Simulation summary

compound	symmetry	case	method	result
MgY5Sc4	P4/mmm	point defect v_{Y}^0 (site 3 of 3), periodic cell with 40 atoms	BEEF-vdW	density of states N(E) averaged over approximately EF ± 0.4 eV 1.582 states/eV per atom
Y5Au2Sb	I4/mcm	Ag substituting for Au, 1 in 8	r2SCAN+SOC	density of states N(E) averaged over approximately EF ± 0.4 eV 0.771 states/eV per atom
CaPdCuGa	R3m	-	HSE06 hybrid DFT	density of states N(E) averaged over approximately EF ± 0.4 eV 0.371 states/eV per atom
UB2	P6/mmm	-	r2SCAN-L	density of states N(E) averaged over approximately EF ± 0.4 eV 1.035 states/eV per atom
A15 Nb3Si	-	point defect Pt_{Nb}, 1 of 24 replaced	r2SCAN+rVV10	density of states N(E) averaged over approximately EF ± 0.4 eV 0.819 states/eV per atom
Y2Rh3Si	R-3m	point defect v_{Y}^0, periodic cell with 24 atoms	r2SCAN meta-GGA	density of states N(E) averaged over approximately EF ± 0.4 eV 0.509 states/eV per atom
Co2PtPd	P4/mmm	-	optB88-vdW	density of states N(E) averaged over approximately EF ± 0.4 eV 1.225 states/eV per atom; DOS spin polarization near EF -62.59 %; largest single-site spin moment (m_max) 1.847 μ_B
LiLaGe2	Pnma	point defect v_{Li}^0, periodic cell with 32 atoms	AM05	density of states N(E) averaged over approximately EF ± 0.4 eV 0.292 states/eV per atom
ScTe	Fm-3m	-	rMS-RPBEl	density of states N(E) averaged over approximately EF ± 0.4 eV 0.791 states/eV per atom
Nb2CrFe3	R-3m	-	SCAN+rVV10	density of states N(E) averaged over approximately EF ± 0.4 eV 1.253 states/eV per atom
NpB2C	R-3m	neutral C vacancy, 24-atom cell	DFT-LDA	density of states N(E) averaged over approximately EF ± 0.4 eV 1.335 states/eV per atom; DOS spin polarization near EF 67.25 %; cell spin magnetic moment 17.91 μ_B; largest single-site spin moment (m_max) 2.715 μ_B
Sc5Sb3S	P-31m	-	SCAN+rVV10	density of states N(E) averaged over approximately EF ± 0.4 eV 0.668 states/eV per atom